Computed values

- orthorhombic RhTi (space group Cmcm): DFT-r2SCAN Im ε_inter at ħω = 0.5 eV 53, Im ε_inter at ħω = 0.75 eV 49, Im ε_inter at ħω = 1 eV 41, Im ε_inter at ħω = 1.25 eV 43, Im ε_inter at ħω = 1.5 eV 32, Im ε_inter at ħω = 2 eV 23
- tetragonal AuCu2Pt5Y2 (space group P4/mbm): DFT-r2SCAN Im ε_inter at ħω = 0.5 eV 76, Im ε_inter at ħω = 0.75 eV 43, Im ε_inter at ħω = 1 eV 41, Im ε_inter at ħω = 1.25 eV 36, Im ε_inter at ħω = 1.5 eV 33, Im ε_inter at ħω = 2 eV 22
- monoclinic Ge2Sc6SiTe3 (space group C2/m): DFT-r2SCAN Im ε_inter at ħω = 0.5 eV 4.4, Im ε_inter at ħω = 0.75 eV 8.9, Im ε_inter at ħω = 1 eV 15, Im ε_inter at ħω = 1.25 eV 19, Im ε_inter at ħω = 1.5 eV 19, Im ε_inter at ħω = 2 eV 14
- RhZn2Al6 (space group P-62m): DFT-r2SCAN Im ε_inter at ħω = 0.5 eV 61, Im ε_inter at ħω = 0.75 eV 43, Im ε_inter at ħω = 1 eV 35, Im ε_inter at ħω = 1.25 eV 41, Im ε_inter at ħω = 1.5 eV 37, Im ε_inter at ħω = 2 eV 39
- monoclinic Pd5Si3 (space group C2/c): DFT-r2SCAN Im ε_inter at ħω = 0.5 eV 73, Im ε_inter at ħω = 0.75 eV 44, Im ε_inter at ħω = 1 eV 32, Im ε_inter at ħω = 1.25 eV 26, Im ε_inter at ħω = 1.5 eV 22, Im ε_inter at ħω = 2 eV 18
- shandite Co3In2S2: DFT-r2SCAN Im ε_inter at ħω = 0.5 eV 21, Im ε_inter at ħω = 0.75 eV 20, Im ε_inter at ħω = 1 eV 22, Im ε_inter at ħω = 1.25 eV 23, Im ε_inter at ħω = 1.5 eV 22, Im ε_inter at ħω = 2 eV 17
- monoclinic Ag3Ga2Mg2 (space group C2/m): DFT-r2SCAN Im ε_inter at ħω = 3 eV 14, Im ε_inter at ħω = 5 eV 3.3
- tetragonal Al4Au4Mg5 (space group I4/m): DFT-r2SCAN Im ε_inter at ħω = 0.5 eV 149, Im ε_inter at ħω = 0.75 eV 84, Im ε_inter at ħω = 1 eV 59, Im ε_inter at ħω = 1.25 eV 37, Im ε_inter at ħω = 1.5 eV 29, Im ε_inter at ħω = 2 eV 19
- rhombohedral Al3Ca2Mg (space group R-3m): DFT-r2SCAN Im ε_inter at ħω = 3 eV 10, Im ε_inter at ħω = 5 eV 4.1
- cubic CaSc6Se8 (space group Fm-3m): DFT-r2SCAN Im ε_inter at ħω = 0.5 eV 2.5, Im ε_inter at ħω = 0.75 eV 3.9, Im ε_inter at ħω = 1 eV 5.8, Im ε_inter at ħω = 1.25 eV 2.9, Im ε_inter at ħω = 1.5 eV 1.8, Im ε_inter at ħω = 2 eV 0.58
- V4Ru5In (space group P4/mmm): DFT-r2SCAN Im ε_inter at ħω = 0.5 eV 79, Im ε_inter at ħω = 0.75 eV 51, Im ε_inter at ħω = 1 eV 39, Im ε_inter at ħω = 1.25 eV 32, Im ε_inter at ħω = 1.5 eV 41, Im ε_inter at ħω = 2 eV 37
- tetragonal Mg2Pt (space group I4/mcm): DFT-r2SCAN Im ε_inter at ħω = 0.5 eV 44, Im ε_inter at ħω = 0.75 eV 23, Im ε_inter at ħω = 1 eV 26, Im ε_inter at ħω = 1.25 eV 17, Im ε_inter at ħω = 1.5 eV 12, Im ε_inter at ħω = 2 eV 8.2
- monoclinic Ga4Pd2Sc3 (space group C2/m): DFT-r2SCAN Im ε_inter at ħω = 3 eV 11, Im ε_inter at ħω = 5 eV 10
- orthorhombic AuTa5 (space group Cmmm): DFT-r2SCAN Im ε_inter at ħω = 0.5 eV 93, Im ε_inter at ħω = 0.75 eV 63, Im ε_inter at ħω = 1 eV 45, Im ε_inter at ħω = 1.25 eV 39, Im ε_inter at ħω = 1.5 eV 32, Im ε_inter at ħω = 2 eV 22
- hexagonal CMgMn2 (space group P6_3/mmc): DFT-r2SCAN Im ε_inter at ħω = 0.5 eV 50, Im ε_inter at ħω = 0.75 eV 36, Im ε_inter at ħω = 1 eV 42, Im ε_inter at ħω = 1.25 eV 27, Im ε_inter at ħω = 1.5 eV 23, Im ε_inter at ħω = 2 eV 17
- trigonal Ga3Sc2Zn (space group P3m1): DFT-r2SCAN Im ε_inter at ħω = 3 eV 18, Im ε_inter at ħω = 5 eV 10
- monoclinic CoHf2P (space group P2_1/m): DFT-r2SCAN Im ε_inter at ħω = 0.5 eV 52, Im ε_inter at ħω = 0.75 eV 39, Im ε_inter at ħω = 1 eV 33, Im ε_inter at ħω = 1.25 eV 26, Im ε_inter at ħω = 1.5 eV 20, Im ε_inter at ħω = 2 eV 15
- tetragonal Ca2Ge4IrPd3 (space group P-4m2): DFT-r2SCAN Im ε_inter at ħω = 3 eV 6.2, Im ε_inter at ħω = 5 eV 7.0
- monoclinic Bi4IrPt (space group P2/m): r2SCAN+rVV10 Im ε_inter at ħω = 0.5 eV 64, Im ε_inter at ħω = 0.75 eV 32, Im ε_inter at ħω = 1 eV 25, Im ε_inter at ħω = 1.25 eV 23, Im ε_inter at ħω = 1.5 eV 21, Im ε_inter at ħω = 2 eV 20
- hexagonal AlSb2Sc6 (space group P-62m): DFT-r2SCAN Im ε_inter at ħω = 3 eV 11, Im ε_inter at ħω = 5 eV 7.3
- rhombohedral CuNi2Sr (space group R-3m): DFT-r2SCAN Im ε_inter at ħω = 0.5 eV 17, Im ε_inter at ħω = 0.75 eV 19, Im ε_inter at ħω = 1 eV 18, Im ε_inter at ħω = 1.25 eV 16, Im ε_inter at ħω = 1.5 eV 16, Im ε_inter at ħω = 2 eV 13
- orthorhombic Al6RhRu5 (space group Cmmm): DFT-r2SCAN Im ε_inter at ħω = 0.5 eV 29, Im ε_inter at ħω = 0.75 eV 9.3, Im ε_inter at ħω = 1 eV 4.9, Im ε_inter at ħω = 1.25 eV 3.2, Im ε_inter at ħω = 1.5 eV 2.7, Im ε_inter at ħω = 2 eV 4.0
- Sc6Zn5Ge (space group Cmmm): DFT-r2SCAN Im ε_inter at ħω = 0.5 eV 22, Im ε_inter at ħω = 0.75 eV 7.2, Im ε_inter at ħω = 1 eV 11, Im ε_inter at ħω = 1.25 eV 21, Im ε_inter at ħω = 1.5 eV 27, Im ε_inter at ħω = 2 eV 21
- Ti3Rh2Ga3 (space group P-62m): DFT-r2SCAN Im ε_inter at ħω = 0.5 eV 84, Im ε_inter at ħω = 0.75 eV 68, Im ε_inter at ħω = 1 eV 55, Im ε_inter at ħω = 1.25 eV 44, Im ε_inter at ħω = 1.5 eV 37, Im ε_inter at ħω = 2 eV 23
- Pt2CuZn8 (space group Immm): DFT-r2SCAN Im ε_inter at ħω = 0.5 eV 100, Im ε_inter at ħω = 0.75 eV 49, Im ε_inter at ħω = 1 eV 39, Im ε_inter at ħω = 1.25 eV 30, Im ε_inter at ħω = 1.5 eV 24, Im ε_inter at ħω = 2 eV 15
- rhombohedral As2Cu4Na (space group R-3m): DFT-r2SCAN Im ε_inter at ħω = 3 eV 13, Im ε_inter at ħω = 5 eV 7.2
- half-Heusler MnPdSb (space group F-43m): DFT-r2SCAN Im ε_inter at ħω = 0.5 eV 19, Im ε_inter at ħω = 0.75 eV 21, Im ε_inter at ħω = 1 eV 7.2, Im ε_inter at ħω = 1.25 eV 3.5, Im ε_inter at ħω = 1.5 eV 3.1, Im ε_inter at ħω = 2 eV 5.8
- tetragonal Al2CuSiSr (space group I4mm): DFT-r2SCAN Im ε_inter at ħω = 3 eV 20, Im ε_inter at ħω = 5 eV 7.0
- cubic GaS4Sc2 (space group Fd-3m): DFT-r2SCAN Im ε_inter at ħω = 0.5 eV 10, Im ε_inter at ħω = 0.75 eV 3.4, Im ε_inter at ħω = 1 eV 6.2, Im ε_inter at ħω = 1.25 eV 5.8, Im ε_inter at ħω = 1.5 eV 1.5, Im ε_inter at ħω = 2 eV 0.81
- tetragonal HfNb2Re3 (space group P4/mmm): DFT-r2SCAN Im ε_inter at ħω = 3 eV 22, Im ε_inter at ħω = 5 eV 18
- monoclinic As2La6P3Te (space group C2/m): r2SCAN+rVV10 Im ε_inter at ħω = 3 eV 7.7, Im ε_inter at ħω = 5 eV 7.7
- orthorhombic IrNb4Rh3 (space group Pmmm): DFT-r2SCAN Im ε_inter at ħω = 3 eV 21, Im ε_inter at ħω = 5 eV 15